Calculated properties

According to DFT (PBEsol), In2Ga4AlAuSb8 in Cm (remark: doubtful: it includes the strain energy of another functional's geometry) has an energy relative to the composition-weighted average of InGa2AlSb4 and InGa2AuSb4 in their Pm forms of 1.533 meV atom⁻¹.

According to DFT (PBEsol), niobium(V) oxide in Pmmn has a lattice parameter along the a axis of 3.821 angstrom, a lattice parameter b of 12.89 angstrom, a unit-cell edge length c of 3.951 angstrom, a ρ_calc of 4.535 g/cm^3, a mean NN distance of 1.861 angstrom and a shortest interatomic distance d_min of 1.788 angstrom. As measured, Nb2O5 (phase not stated) has a density of 4.47 g/cm³ (given as specific gravity).

According to PET-OMat-S (machine-learned potential), PtPdSi2 in Pmc2_1 has an E_form of -0.6 eV atom⁻¹.

According to HSE06@PBE, the (010) surface plane of BaNCSCl in P2_1/m (film thickness 6.9 Å) has an electron affinity χ of 1.1 eV.

According to DFT (PBEsol), the (001) surface plane of K2NiF4-type potassium tetrafluoromanganate(II) (film thickness 13.1 Å) has a VBM depth below vacuum of 2.0 eV.

At the PET-MAD-S 1.6+D3(BJ) (machine-learned potential) level, the (010) surface plane of CsGeBr2Cl in Cm (film thickness 4.0 Å) shows a surface energy of 0.2 J m⁻².

At the PBE+D3(BJ) level, a neutral Al_i center in cubic aluminium phosphide (aluminum-rich, 54 atoms/cell) (remark: doubtful: it includes the strain energy of another functional's geometry) shows an E_f of 3.8 eV.

According to DFT (r2SCAN), a neutral Va_N center (site 2 of 2) in ScAlN2 in Pna2_1 (simulation box of 32 atoms) has a mean outward displacement of first-shell atoms from the defect site of 0.006 angstrom and a displacement d_max of the most displaced host atom of 0.117 angstrom.